Task: estimate the r2SCAN meta-GGA result for HeTi2Ni2Al10 (space group I4/mmm).
Answer: total magnetic moment per atom 0.0 μB per atom

Task: estimate the r2SCAN+rVV10 result for the (001) surface of Lu3InSe5 (space group P21/m).
Answer: E_vac − E_VBM 4.8 eV

Q: What does r2SCAN meta-GGA give for monoclinic Nb8AsSe (space group P21/m)?
A: The weighted surface energy of the Wulff shape is 1.24 J/m2, the Wulff area fraction of the main facet family is 54 %, the flatness of the minimum-surface-energy crystal shape is 2.3, the elongation ratio of the Wulff shape is 1.12, the equilibrium crystal shape (ECS) sphericity Ψ is 0.79 and the nanoparticle formation energy (size 5 nm) is -0.139 eV per atom.

Task: estimate the r2SCAN+rVV10 result for the (111) surface plane of cubic LuPdPb intermetallic (space group F-43m).
Answer: surface energy per unit area 1.3 J/m2

Task: estimate the r2SCAN+rVV10 result for orthorhombic Cu3Br2Cl (space group Imm2).
Answer: atomic volume 21 Å³/atom

Q: What does r2SCAN meta-GGA give for thortveitite-type thulium disilicate?
A: The E_f is -3.6 eV per atom.

Q: What does r2SCAN meta-GGA give for orthorhombic Y2AcPd intermetallic (space group Pnma)?
A: The highest magnetic moment on any atom is 0.09 μ_B, the spontaneous magnetization is 0.08 T and the abs(P(E_F)) is 24 %.

Task: estimate the derived from our DFT code (HSE06), and from the study of self-trapping (r2SCAN+rVV10, with the carrier's self-interaction removed) result for Cs3ScBr6 (space group C2/c).
Answer: theoretical E_g − STH level depth 2.49 eV

Task: estimate the drift-diffusion with the PBEsol/HSE06 barrier result for TaC on 2.5 nm HfO2 and 0.5 nm SiO2, oxygen plane with 3 N, contact plane with 1 Mo.
Answer: transistor threshold voltage V_TH 0.0393 V

Task: estimate the GGA-PBE result for tetragonal Y2Rh intermetallic (space group I4/mcm).
Answer: theoretical band gap 0.0 eV

Task: estimate the rev-vdW-DF2 result for tetragonal strontium fluoroiodide (space group P4/nmm).
Answer: atomic volume 27 Å³/atom

Task: estimate the GGA-PBE result for the (001) surface plane of tetragonal BaBe2Ge2 (barium beryllium germanide) (space group I4/mmm).
Answer: work function φ 2.0 eV

Task: estimate the PET-MAD result for the (111) surface plane of cubic IrGaSn intermetallic (space group F-43m).
Answer: energy of the H2O dissociation transition state, optimised and evaluated with a machine-learned interatomic potential 0.20 eV, ΔE_ads of undissociated H2O (relaxed and computed with an ML potential) -0.26 eV and co-adsorption energy of neighbouring H2O fragments from a machine-learning interatomic potential at its own optimised geometries -0.63 eV

Q: What does r2SCAN meta-GGA give for FeSi2 (space group Fm-3m)?
A: The total magnetic moment per atom is 0.0 μB per atom.

Q: What does G0W0 from r2SCAN give for LuScAl2O6 (space group Pmn21)?
A: The lowest direct r2SCAN+G0W0 bandgap is 8.08 eV and the difference between the direct and fundamental band gaps (G0W0 from r2SCAN) is 0.14 eV.

Q: What does HSE06 hybrid DFT give for SmZnPO (space group P4/nmm) (remark: 4f levels left out)?
A: The theoretical min. direct gap is 1.65 eV.

Task: estimate the r2SCAN meta-GGA result for YPd2Ge2 (space group I4/mmm).
Answer: theoretical density 8.13 g/cm^3, energy above the convex hull of competing phases -22 meV atom⁻¹, cohesive energy (E_coh) 4.85 eV per atom and D(E_F) 0.47 per eV per atom

Task: estimate the r2SCAN meta-GGA result for monoclinic NaBH3 (space group C2/c).
Answer: total magnetic moment per atom 0.0 μB per atom

When Cs2NaLaBr6 (elpasolite) is measured, the density is 3.9 g/cm³ (approximate value, Ce-doped).
Task: estimate the r2SCAN meta-GGA result for tetragonal cesium sodium lanthanum bromide (space group I4/m).
Answer: theoretical density 3.89 g/cm^3, energy above the convex hull of competing phases 8 meV atom⁻¹ and cohesive energy (E_coh) 3.57 eV per atom

Q: What does GGA-PBE give for the (110) surface plane of cubic CeZr3 intermetallic (space group Pm-3m)?
A: The work function φ is 2.8 eV.

Task: estimate the HSE06 hybrid DFT result for tetragonal BaIn2SiTe6 (space group I422).
Answer: theoretical min. direct gap 1.55 eV

Task: estimate the r2SCAN meta-GGA result for MoGaAl4 (space group P6322) (no spin).
Answer: theoretical density 4.99 g/cm^3, cohesive energy (E_coh) 4.04 eV per atom and D(E_F) 0.168 per eV per atom

Task: estimate the VASP (PBEsol with hybrid band edges) result for CuInSe2 with 10^15.7 lithium dopant atoms per cubic centimetre, synthesized at 450 °C with the anion share set to 0.8 and the copper share to 0.5.
Answer: log₁₀(p/cm⁻³) 16.14, acceptor ionization energy 0.0386 eV, compensating charge density (log10 of the value in cm⁻³) 19.39 and supersaturation (μ − μ_sat) -0.865 eV

Q: What does r2SCAN+rVV10 give for hexagonal CeAuSb (cerium gold antimonide) (space group P63/mmc)?
A: The theoretical density is 9.84 g/cm^3, the energy above the convex hull of competing phases is 104 meV atom⁻¹, the cohesive energy (E_coh) is 4.56 eV per atom and the D(E_F) is 0.82 per eV per atom.